DFT results

When O<sub>8</sub>SnZr<sub>3</sub> [I-42m, no. 121] is calculated with PBE (remark: doubtful), the average Sn-site bond length (4 nearest neighbors) is 1.993 Å.
When Ge4Sn [C2/m] is calculated with PBEsol, the average Sn-site bond length (4 nearest neighbors) is 2.625 Å.
When Si<sub>7</sub>Sn<sub>5</sub> [Cm, no. 8] is calculated with PBEsol, the average Sn-site bond length (4 nearest neighbors) is 2.642 Å.
We ran PBEsol on In<sub>2</sub>O<sub>7</sub>SiSn [Cm, no. 8] and found that its average Sn-site bond length (4 nearest neighbors) is 1.968 Å.
When Sn2O3H2 [R-3] is calculated with r²SCAN+D3(BJ) (remark: doubtful: the cells may differ in a second way, such as a distortion that only some of them made, so their differences needn't come from the stated change), the average Sn-site bond length (4 nearest neighbors) is 1.916 Å.
We ran LDA on GeN<sub>4</sub>Sn<sub>2</sub> [P2<sub>1</sub>/m, no. 11] and found that its average Sn-site bond length (4 nearest neighbors) is 2.014 Å.
When SnSiO4 [C2] is calculated with PBEsol, the average Sn-site bond length (4 nearest neighbors) is 1.940 Å.
We ran PBEsol on CO<sub>4</sub>Sn [P2<sub>1</sub>, no. 4] and found that its average Sn-site bond length (4 nearest neighbors) is 2.027 Å.
We ran PBEsol on O<sub>6</sub>Sn<sub>2</sub>Ti [C2, no. 5] and found that its average Sn-site bond length (4 nearest neighbors) is 2.039 Å.
When ZrSn3O8 [I-42m] is calculated with PBEsol (remark: doubtful), the average Sn-site bond length (4 nearest neighbors) is 2.025 Å.
We ran PBE on Ge3Sn3N8 [Pm] and found that its average Sn-site bond length (4 nearest neighbors) is 2.030 Å.